{"formula": "K2PRb", "sg": "No. 225", "xc": "PBEsol", "min. optical phonon freq. at Γ (imag. as negative) [cm-1]": 71.24, "extraordinary minus ordinary refractive index": 0.000}
{"formula": "In2B5N4As3", "sg": "Cm", "xc": "MACE-MPA-0 (machine-learned potential)", "min. optical phonon freq. at Γ (imag. as negative) [cm-1]": 36.52}
{"formula": "L12 AuNi3", "case": "with the lattice vectors of AuCu3", "xc": "HISS", "min. optical phonon freq. at Γ (imag. as negative) [cm-1]": 135.6}
{"formula": "InLiPdTi", "sg": "No. 216", "xc": "PBEsol", "min. optical phonon freq. at Γ (imag. as negative) [cm-1]": 173.2, "extraordinary minus ordinary refractive index": 0.000}
{"formula": "Ru3Zn", "sg": "No. 187", "case": "ε_biax = +1% in the (10-10) plane", "xc": "PBEsol", "min. optical phonon freq. at Γ (imag. as negative) [cm-1]": 92.34}
{"formula": "Ca4Zn", "sg": "No. 139", "case": "with the lattice vectors of Sr4Zn", "xc": "r2SCAN", "min. optical phonon freq. at Γ (imag. as negative) [cm-1]": 47.47}
{"formula": "Ir10TaW", "sg": "No. 12", "xc": "SevenNet-0 (machine-learned potential)", "min. optical phonon freq. at Γ (imag. as negative) [cm-1]": 44.53}
{"formula": "CaCl4Ge", "sg": "No. 12", "xc": "LDA", "min. optical phonon freq. at Γ (imag. as negative) [cm-1]": 45.47}
{"formula": "Bi2Si2O7", "sg": "C2/m", "xc": "r2SCAN", "min. optical phonon freq. at Γ (imag. as negative) [cm-1]": 59.15, "orientationally averaged electronic relative permittivity εr,∞": 3.975, "static refractive index n(0) averaged over directions": 1.994}
{"formula": "Al6CaPd", "sg": "No. 123", "case": "-2.4% biaxial (001) strain at constant perpendicular cell length", "xc": "SG4", "min. optical phonon freq. at Γ (imag. as negative) [cm-1]": 117.9}
{"formula": "AsPd5Pt", "sg": "No. 123", "xc": "SevenNet-0 (machine-learned potential)", "min. optical phonon freq. at Γ (imag. as negative) [cm-1]": 61.28}
{"formula": "AgAl2NaS4", "sg": "No. 82", "xc": "HISS", "min. optical phonon freq. at Γ (imag. as negative) [cm-1]": 65.07}
{"formula": "AuCu2Zn", "sg": "No. 119", "xc": "r2SCAN", "remark": "doubtful: differences from other cells or methods may come from unequal k-meshes, smearings or other settings", "min. optical phonon freq. at Γ (imag. as negative) [cm-1]": 92.83}
{"formula": "H6OsTh", "sg": "No. 166", "xc": "r2SCAN", "min. optical phonon freq. at Γ (imag. as negative) [cm-1]": 62.56, "orientationally averaged electronic relative permittivity εr,∞": 8.197, "static refractive index n(0) averaged over directions": 2.863, "extraordinary minus ordinary refractive index": 0.091}
{"formula": "CoPdZr4", "sg": "No. 123", "xc": "EAM (force field)", "min. optical phonon freq. at Γ (imag. as negative) [cm-1]": 82.25}
{"formula": "BeCu2S4Si", "sg": "No. 121", "case": "ε_biax = +3% in the (100) plane", "xc": "r2SCAN+D4", "min. optical phonon freq. at Γ (imag. as negative) [cm-1]": 105.0, "orientationally averaged electronic relative permittivity εr,∞": 6.604, "static refractive index n(0) averaged over directions": 2.570}
{"formula": "alpha-Ti", "case": "under uniaxial strain of -0.5% in the [11-20] direction", "xc": "LDA", "min. optical phonon freq. at Γ (imag. as negative) [cm-1]": 99.51}
{"formula": "AlB3Ga3N7", "sg": "No. 160", "case": "P = 12 GPa", "xc": "PBEsol", "min. optical phonon freq. at Γ (imag. as negative) [cm-1]": 80.08, "mean phonon thermal conductivity κph at a temperature of 300 K [W/(m K)]": 26.60, "κL (⊥ c, 300 K) [W/(m K)]": 26.28, "c-axis phonon thermal conductivity κph at T = 300 K [W/(m K)]": 27.23, "isotropic average of the lattice thermal conductivity tensor at 300 K in the absence of isotopic disorder [W/(m K)]": 27.27}
{"formula": "Cu2FeGa4", "sg": "No. 139", "case": "with the lattice vectors of FeCu2Al4", "xc": "r2SCAN", "remark": "doubtful: the cells may be in different spin or electronic states, so their differences needn't come from the stated change", "min. optical phonon freq. at Γ (imag. as negative) [cm-1]": 54.89}
{"formula": "BiCsLi4RbSb", "sg": "No. 25", "case": "P = 8 GPa", "xc": "HSE06", "min. optical phonon freq. at Γ (imag. as negative) [cm-1]": 53.10}
{"formula": "PdSiF6", "sg": "R-3m", "xc": "PET-MAD-S 1.6 (machine-learned potential)", "min. optical phonon freq. at Γ (imag. as negative) [cm-1]": -168.7}
{"formula": "Y2Si3", "sg": "Imm2", "xc": "PBEsol", "min. optical phonon freq. at Γ (imag. as negative) [cm-1]": 104.8, "electron-phonon mass enhancement parameter λ": 0.341, "average distance an electron travels between collisions at 300 K [nm]": 6.805}
{"formula": "BaCdCu2Zn", "sg": "I-4m2", "xc": "r2SCAN", "min. optical phonon freq. at Γ (imag. as negative) [cm-1]": 78.64}
{"formula": "ZrCoAs", "sg": "F-43m", "case": "-1.2% biaxial strain in the (001) plane", "xc": "r2SCAN", "min. optical phonon freq. at Γ (imag. as negative) [cm-1]": 213.6, "mean phonon thermal conductivity κph at a temperature of 300 K [W/(m K)]": 23.10, "κL (⊥ c, 300 K) [W/(m K)]": 23.34, "c-axis phonon thermal conductivity κph at T = 300 K [W/(m K)]": 22.62, "isotropic average of the lattice thermal conductivity tensor at 300 K in the absence of isotopic disorder [W/(m K)]": 23.90}
{"formula": "Au4BaPt", "sg": "No. 65", "xc": "HSE06", "min. optical phonon freq. at Γ (imag. as negative) [cm-1]": 43.93}
{"formula": "Tl2MoO2S2", "sg": "C2/c", "xc": "HSE06", "min. optical phonon freq. at Γ (imag. as negative) [cm-1]": 21.04}
{"formula": "Au2Al2Se3Te", "sg": "C2", "case": "at 2 GPa", "xc": "PBEsol", "remark": "doubtful: it relaxed to a cell whose proportions differ from the given one's by over 8%", "min. optical phonon freq. at Γ (imag. as negative) [cm-1]": 46.35, "orientationally averaged electronic relative permittivity εr,∞": 11.40, "static refractive index n(0) averaged over directions": 3.376}
{"formula": "Se6SnTaTi", "sg": "No. 156", "case": "ε_biax = +2% in the (10-10) plane", "xc": "rVV10", "min. optical phonon freq. at Γ (imag. as negative) [cm-1]": 15.44}
{"formula": "ZrTe", "sg": "I41md", "xc": "r2SCAN", "min. optical phonon freq. at Γ (imag. as negative) [cm-1]": 105.8}
{"formula": "Ge5Si", "sg": "No. 44", "xc": "PBEsol", "min. optical phonon freq. at Γ (imag. as negative) [cm-1]": 76.83, "mean phonon thermal conductivity κph at a temperature of 300 K [W/(m K)]": 38.78, "isotropic average of the lattice thermal conductivity tensor at 300 K in the absence of isotopic disorder [W/(m K)]": 43.27}
{"formula": "Cu2Ga2SSe3", "sg": "No. 5", "case": "P = 4 GPa", "xc": "PBEsol", "min. optical phonon freq. at Γ (imag. as negative) [cm-1]": 58.46}
{"formula": "K2Na2OSe", "sg": "No. 99", "case": "ε_biax = +0.8% in the (100) plane", "xc": "r2SCAN", "min. optical phonon freq. at Γ (imag. as negative) [cm-1]": -40.65, "orientationally averaged electronic relative permittivity εr,∞": 3.379, "static refractive index n(0) averaged over directions": 1.838}